- Ba2NiN2 in I4/mmm: DFT (r2SCAN) energy separation to the next valence band of the same spin 0.01 eV
- Cd2ZnPuO6 in R3: DFT (r2SCAN) energy separation to the next valence band of the same spin 0.61 eV
- Ba6EuCl2F12 in P-6: DFT (r2SCAN) energy separation to the next valence band of the same spin 0.00 eV
- Cs2USe3 in C2/m: r²SCAN+rVV10 energy separation to the next valence band of the same spin 0.01 eV
- MoF5 in Pbcm: r²SCAN+U+rVV10 energy separation to the next valence band of the same spin 0.00 eV
- Li2CoGeS4 in Pc: DFT (r2SCAN) energy separation to the next valence band of the same spin 0.00 eV
- KLiAgF6 in C2: DFT (r2SCAN) energy separation to the next valence band of the same spin 1.10 eV, energy spacing ΔE between the α- and β-spin valence-band tops 0.98 eV
- Rb2K2OsO4 in C2/m: DFT (r2SCAN) energy separation to the next valence band of the same spin 0.00 eV
- MgNiGe2O6 in C2/c: r²SCAN+U energy separation to the next valence band of the same spin 0.00 eV
- TlOsF6 in R-3m: DFT (r2SCAN) energy separation to the next valence band of the same spin 0.00 eV
- Sr2NbVO6 in C2/m: r²SCAN+U energy separation to the next valence band of the same spin 0.00 eV
- Tl2AcMnO6 in P1: DFT (r2SCAN) energy separation to the next valence band of the same spin 0.71 eV
- Rb3Ce3HfS8 in R-3m: r²SCAN+rVV10 energy separation to the next valence band of the same spin 0.00 eV, energy spacing ΔE between the α- and β-spin valence-band tops 0.03 eV
- RbGdCl4 in P-1: r²SCAN+rVV10 energy separation to the next valence band of the same spin 0.00 eV
- Li2CuCl4 in C2/m: DFT (r2SCAN) energy separation to the next valence band of the same spin 0.10 eV
- CuPdBr4 in C2/m: r²SCAN+rVV10 energy separation to the next valence band of the same spin 0.02 eV
- MnSc2Se4 in C2/m: DFT (r2SCAN) energy separation to the next valence band of the same spin 0.00 eV
- Sr2MnO4 in I4/mmm: r²SCAN+U energy separation to the next valence band of the same spin 0.01 eV
- CsBaCrF6 in Imma: r²SCAN+U energy separation to the next valence band of the same spin 0.00 eV, energy spacing ΔE between the α- and β-spin valence-band tops 1.54 eV
- Sr4Fe4O11 in Cmmm: r²SCAN+U energy separation to the next valence band of the same spin 0.00 eV
- BaIrCl6 in C2/c: r²SCAN+rVV10 energy separation to the next valence band of the same spin 0.00 eV
- Rb4RhO5 in I4: DFT (r2SCAN) energy separation to the next valence band of the same spin 0.07 eV
- BaCoRhO6 in P1: r²SCAN+U energy separation to the next valence band of the same spin 0.05 eV
- MgRuTaO6 in P4_2nm: DFT (r2SCAN) energy separation to the next valence band of the same spin 0.02 eV
- CuTiO3 in P-1: DFT (r2SCAN) energy separation to the next valence band of the same spin 0.14 eV
- Cs2RbCrCl6 in Fm-3m: r²SCAN+U+rVV10 energy separation to the next valence band of the same spin 0.00 eV
- KLiPuSe3 in Cmcm: r²SCAN+rVV10 energy separation to the next valence band of the same spin 0.00 eV
- C5H9Br4FeN2 in P2_1: r²SCAN+rVV10 energy separation to the next valence band of the same spin 0.00 eV
- CsTlMnBr4 in P2_1/m: r²SCAN+U+rVV10 energy separation to the next valence band of the same spin 0.06 eV
- MnAuPaO6 in P4_2nm: r²SCAN+U energy separation to the next valence band of the same spin 0.00 eV
- Tl3CeY2Te6 in C2/m: r²SCAN+rVV10 energy separation to the next valence band of the same spin 0.07 eV
- CsKMnBr4 in P2_1/m: r²SCAN+U+rVV10 energy separation to the next valence band of the same spin 0.22 eV